Calculated properties

A surface Ir atom (bonded to 9 Ir, and to Ru of the adsorbate; 0.1 Å above the adsorbate-free surface's top heavy atom; one of 3 alike) beside the adsorbed product of the step RuCp2 → Ru(C5H5)* + C5H5* on Ir(111) (clean surface) (adsorbed at a surface density of 0.98 × 10¹⁴ per cm²) was studied in r²SCAN+rVV10 (remark: the product may have lower forms), where its shortest Ir–Ir bond length equals 2.63 Å, its upper end of the Ir–Ir bond-length range equals 2.88 Å and its bond length between surface Ir and adsorbate Ru equals 2.50 Å.